Calculations on the (110) facet of CuNi₂Co in P4/mmm (t_film = 5.2 Å) with PET-OMat-S (machine-learned potential) yield a surface formation energy of 2.31 J m⁻².
With PBEsol, we obtain for the (110) facet of Ti₂Zr₂HfN₅ in I4mm (t_film = 6.6 Å) a surface formation energy of 1.50 J m⁻².
With PBEsol, we obtain for the (110) surface of TaCoCuAl in P4mm (9.9 Å film) a surface formation energy of 2.12 J m⁻².
With rigid-ion Morse (force field), we obtain for the (001) facet of ZnMgSi₂O₆ in C2/c (t_film = 7.4 Å) a surface formation energy of 1.69 J m⁻².
Calculations on the (010) surface of Ag2Zn2TeO6 in C2/m (4.6 Å film) with HSE06 yield a surface formation energy of 0.56 J m⁻².
Calculations on the (110) facet of In₂Sc₃Te₆ in C2/m (t_film = 5.9 Å) with r2SCAN yield a surface formation energy of 0.42 J m⁻².
Calculations on the (100) facet of Cu₂BeBr₄ in I4̄2m (t_film = 14.0 Å) with SCAN+rVV10 (remark: doubtful: it includes the strain energy of another functional's geometry) yield a surface formation energy of 0.23 J m⁻².
With vdW-DF-C09, we obtain for the (110) facet of GaZnMg₄ in P4/mmm (t_film = 9.2 Å) (remark: doubtful: it includes the strain energy of another functional's geometry) a surface formation energy of 0.96 J m⁻².
Calculations on the (100) facet of Cu₂GdGe₂ in I4/mmm (t_film = 8.1 Å) with PBEsol yield a surface formation energy of 1.60 J m⁻².
Calculations on the (100) facet of Zn₂AuBaSi in I4mm (t_film = 6.6 Å) with HSE06 (remark: doubtful: it includes the strain energy of another functional's geometry) yield a surface formation energy of 0.80 J m⁻².
Calculations on the (100) facet of layered perovskite ZnK₂F₄ (t_film = 10.2 Å) with r2SCAN yield a surface formation energy of 0.44 J m⁻².
With HSE06, we obtain for the (110) surface of MgHf2Ir3 in P4/mmm (8.9 Å film) (remark: doubtful: it includes the strain energy of another functional's geometry) a surface formation energy of 1.96 J m⁻².